La1 O8 P2 Y1 [P-3m1] by r²SCAN → electrons per atom (filled shells, P 3p) 1.0, band centre from the valence band top (filled shells, P 3p) -4.84 eV, electrons per atom (filled shells, O 2p) 5.0, band centre from the valence band top (filled shells, O 2p) -2.50 eV
C8H15NO6 [P21] by r2SCAN+rVV10 shifted to the HSE06 gap → refractive index at long wavelengths 1.59, electronic permittivity 2.52, refractive index at 589 nm 1.60, birefringence at long wavelengths 0.056, birefringence at 589 nm 0.060, Abbe number 69
Co1 Nb1 Rb1 Se3 [P2_1/m] by r²SCAN → mean Bader charge (Rb) 0.81 e, mean Bader charge (Co) 0.39 e, mean Bader charge (Nb) 1.62 e, mean Bader charge (Se) -0.94 e
Au4 Ba1 Sr8 [C2/m] by r²SCAN → site moments (Ba) 0.22 μB